Calculated properties

formula	space group	method	result
LuZn(PO4)(SO4)	I-4m2, #119	r²SCAN	ρ_calc 5.39 g/cm³; energy relative to competing phases 76 meV atom⁻¹; E_coh 5.24 eV per atom
YBe3	R-3m, #166	r²SCAN	ρ_calc 3.57 g/cm³; energy relative to competing phases 161 meV atom⁻¹; density of states at the Fermi level 0.37 per eV per atom
CsZr2N3	P63/mmc, #194	r²SCAN	ρ_calc 6.32 g/cm³; E_coh 5.83 eV per atom
TaNi2Ru	Cmcm	PBEsol	ρ_calc 13.05 g/cm³; energy relative to competing phases -9 meV atom⁻¹; density of states at the Fermi level 0.84 per eV per atom
HgMo3Te3	P63/m, #176	r²SCAN	ρ_calc 7.32 g/cm³; energy relative to competing phases 19 meV atom⁻¹; E_coh 3.66 eV per atom; density of states at the Fermi level 0.56 per eV per atom
Mg8SbP3N12	Cm, #8	r²SCAN+rVV10	ρ_calc 3.50 g/cm³; energy relative to competing phases 38 meV atom⁻¹; E_coh 4.56 eV per atom
RbCu2TaS4	C2/m	r²SCAN	ρ_calc 5.02 g/cm³; energy relative to competing phases 96 meV atom⁻¹; E_coh 4.47 eV per atom; density of states at the Fermi level 0.17 per eV per atom
ThAu2Al2	P4/nmm, #129	r²SCAN	ρ_calc 11.22 g/cm³; energy relative to competing phases -75 meV atom⁻¹; E_coh 4.77 eV per atom; density of states at the Fermi level 0.36 per eV per atom